Calculated properties

At the r²SCAN+rVV10 with HSE06 band edges level, Hᵢ in Bi1 Si1 Te3 [P3̄1m] (in the growth limit that most favours this defect) shows a formation energy ΔEf with the Fermi level at the center of the bandgap of 1.45 eV.